Mg3CdSe4 (#215), Tl_Mg center; r²SCAN+rVV10, against HSE06's band edges; defect's donor level, below the conduction-band bottom 1.08 eV; defect's acceptor level, above the valence-band top 2.43 eV; defect's deepest level, from the nearer band edge 1.08 eV
CsMg2P3O10 (#60); HSE06; calculated band gap 6.85 eV
Zr4SiC3 (#194); LDA; density 6.34 g/cm³; energy above competing phases 44 meV/atom; states at Fermi level 0.25 per eV per atom
CaZrBi (001) (#129); r²SCAN+rVV10; work function 2.45 eV
Hg2CdSe2S (#156); r²SCAN+rVV10; net magnetic moment 0.00 μB/atom
Ba2HgO3 (#166); evGW0 from r²SCAN; least direct gap by evGW0 4.46 eV
Ti2InN MAX phase, neutral V_N center; r2SCAN; change of the net moment by a vacancy 0.00 μB
La4YIrSb2 (Pnma); r2SCAN; density 7.34 g/cm³; energy above competing phases -2 meV/atom; cohesive energy 5.10 eV/atom; states at Fermi level 0.73 per eV per atom